formula; symmetry; functional; result
Pd2Pt3B2; C2/m; DFT (r2SCAN); "average net Bader charge per Pd atom 0.02 e; average net Bader charge per Pt atom -0.30 e; average net Bader charge per B atom 0.43 e"
TiCuGa; Cmcm; DFT (r2SCAN); "average net Bader charge per Ti atom 1.11 e; average net Bader charge per Cu atom -0.55 e; average net Bader charge per Ga atom -0.55 e"
Zr2CrZn16; R3m; DFT (r2SCAN); "average net Bader charge per Zr atom 1.44 e; average net Bader charge per Cr atom 0.46 e; average net Bader charge per Zn atom -0.21 e"
Ba2ZnGeN; P21/m; r2SCAN+rVV10; "average net Bader charge per Ba atom 1.30 e; average net Bader charge per Zn atom 0.18 e; average net Bader charge per Ge atom -1.10 e; average net Bader charge per N atom -1.67 e"
AcCoGeH; P4/nmm; DFT (r2SCAN); "average net Bader charge per Ac atom 1.79 e; average net Bader charge per Co atom -0.25 e; average net Bader charge per Ge atom -0.80 e; average net Bader charge per H atom -0.74 e"
CaAuGe2; Cmcm; DFT (r2SCAN); "average net Bader charge per Ca atom 1.45 e; average net Bader charge per Au atom -1.02 e; average net Bader charge per Ge atom -0.22 e"
Sb2OSe2; C2/m; r2SCAN+rVV10; "average net Bader charge per Sb atom 1.35 e; average net Bader charge per O atom -1.28 e; average net Bader charge per Se atom -0.71 e"
Rb2ThSe3; C2/m; r2SCAN+rVV10; "average net Bader charge per Rb atom 0.79 e; average net Bader charge per Th atom 2.26 e; average net Bader charge per Se atom -1.28 e"
TaAsO4; Pnna; DFT (r2SCAN); "average net Bader charge per Ta atom 3.06 e; average net Bader charge per As atom 1.86 e; average net Bader charge per O atom -1.23 e"
C15 NaPt2; Fd-3m; DFT (r2SCAN); "average net Bader charge per Na atom 0.83 e; average net Bader charge per Pt atom -0.42 e"
Ti6PdIn; Pm-3; DFT (r2SCAN); "average net Bader charge per Ti atom 0.68 e; average net Bader charge per Pd atom -2.36 e; average net Bader charge per In atom -1.70 e"
SnF4; Ccce; r2SCAN+rVV10; "average net Bader charge per Sn atom 2.86 e; average net Bader charge per F atom -0.71 e"